DFT results

We ran PBE+U on NaVF₄ in P2₁/c, #14 and found that its magnetic moment is 0.33 μB per atom. When cassiterite (SnO₂) (+2% equibiaxial strain in (001), other strain components zero) is calculated with PBE, the energy relative to the unstrained cell is 9.478 meV/atom and the mean in-plane stress, positive in tension is 6.089 GPa.